DFT results

At the DFT-r2SCAN level, a Ge–O defect pair (Ge_{Si}–O_{C}) in 4H-silicon carbide shows a lowest total energy found for defects 3.61 Å apart minus that of the nearest pair in the +2 charge state of 0.10 eV and a lowest total energy found for defects 3.62 Å apart minus that of the nearest pair in the +2 charge state of 0.11 eV.

At the DFT-r2SCAN level, a La–Sr defect pair (La_{Zr}–Sr_{Zr}) in monoclinic zirconium dioxide shows a lowest total energy found for defects 4.56 Å apart minus that of the nearest pair in the -3 charge state of -0.01 eV.

At the DFT-r2SCAN level, In on Zn's site next to N on Se's site in zinc-blende ZnSe [F-43m] shows a lowest total energy found for defects 4.7 Å apart minus that of the nearest pair in the 0 charge state of 0.31 eV.

At the DFT-r2SCAN level, La on Hf's site next to Lu on Hf's site in monoclinic HfO2 [P21/c] shows a lowest total energy found for defects 4.54 Å apart minus that of the nearest pair in the -2 charge state of -0.04 eV.